First-principles data

Si-O cleavage in Si(CH2NH2)(OH)2-OSiH3, a model cluster for a low-k film or a monolayer of silane, by HF(aq) accompanied by H3O⁺, associative route in 1 M pre-associated etchant with 3 extra explicit solvent waters / ωB97M-V/C-PCM//B3LYP-D4 (remark: this method missed its lab check) / ΔG‡ at 25 °C (maximum rise in G from the reactants or any prior minimum): 30.8 kJ mol⁻¹ / log10 of the per-bond transition state theory rate in s⁻¹ at 25 °C with 1 M preformed etchant complex: 7.4